MS-PBEl run on CrAu8 (I4/mmm), Pt substituting for Au (next to 10 Au and 2 Cr), 1 in 24 finished: density of states within about 0.4 eV of the Fermi level = 0.385 states/eV per atom, spin polarisation near the Fermi level = 20.59 %, largest spin moment on one atom = 3.834 μB
r2SCAN+SOC run on RuRh2Al3 (P4/mmm), neutral H at an interstitial site, 24-atom cell, from the pure elements finished: formation energy = 0.54 eV
GGA-PBEsol run on Ga6P5As (P31m), Si dopant on a P site (site 2 of 2), 1 in 15 (remark: doubtful) finished: substitution energy = 1.64 eV
r2SCAN+SOC run on SnGe3Si10 (R3m), In dopant on a Si site (site 7 of 10), 1 in 30 (remark: doubtful: it includes the strain energy of another functional's geometry) finished: substitution energy = 0.89 eV
GGA-PBEsol run on PdIn2 (I4/mcm), neutral In vacancy, 24-atom cell, In-rich finished: formation energy = 1.34 eV
DFT-LDA run on Ta2WMoO11 (R3m), two-dimensional (2D) nanosheet, 2 layers (remark: doubtful) finished: hole mass (harmonic mean over directions) = 1.614 m_e
DFT-LDA run on Ag2ZnSiTe4 (I-4), Bi dopant on a Si site, 1 in 5 (remark: doubtful) finished: net spin moment of the cell = 0.000 μB, largest spin moment on one atom = 0.000 μB
GGA-PBEsol run on NaTaN2 (I-42d), Si dopant on a N site, 1 in 16 finished: net spin moment of the cell = 1 μB, largest spin moment on one atom = 0.293 μB
DFT-LDA run on InGa3P3Sb (Pmm2), Ge substituting for Sb, 1 in 4 finished: computed gap between filled and empty levels = 0.000 eV
r²SCAN run on Nb2MoCu (P4/mmm), neutral Mo on the Nb site, 32-atom cell finished: mean outward shift of the defect site's first shell of neighbours = -0.018 Å, largest shift of a host atom = 0.048 Å
OFR2 run on CaNbIr2Al (I-4m2), Sn substituting for Al, 1 in 5 (remark: doubtful: it includes the strain energy of another functional's geometry) finished: substitution energy = 0.96 eV
r2SCAN+D3(BJ) run on TiMoS3Se (R3m), neutral O interstitial, 24-atom cell, from the pure elements (remark: doubtful: it includes the strain energy of another functional's geometry) finished: formation energy = -1.78 eV
HSE06+D3 run on Hf2SnS5Se (Cm) finished: mean distance from Hf to its 6 nearest neighbours = 2.553 Å, mean distance from Sn to its 6 nearest neighbours = 2.603 Å
rev-vdW-DF2 run on Ta3Nb8 (C2/m) finished: density of states within about 0.4 eV of the Fermi level = 1.409 states/eV per atom
GGA-PBEsol run on Ru4Pt (P63/mmc) finished: elastic constant C33 = 607.4 GPa, elastic constant C44 = 133.4 GPa, Poisson's ratio (Hill average) = 0.289
TASK run on half-Heusler ThRhSb(110), 11.7 Å film finished: electron affinity = 2.62 eV